Crystal, Space group, Functional, Result, observed
trigonal FeGa2F9, "P-3c1, No. 165", HSEsol, calculated least direct gap 5.38 eV; calculated band gap with spin-orbit coupling 5.34 eV; density 4.19 g/cm³, -
orthorhombic CaYCuSe3, "Cmcm, No. 63", hybrid DFT (HSE06), calculated least direct gap 2.11 eV, -
monoclinic Na3BS3 (sodium orthothioborate), "C2/c, No. 15", hybrid DFT (HSE06), calculated least direct gap 3.72 eV, -
Na4SnSe4, P-421c, hybrid DFT (HSE06), calculated least direct gap 2.46 eV; calculated band gap with spin-orbit coupling 2.42 eV, Na4SnSe4 (tetragonal): band gap = 2.17 eV (single crystal)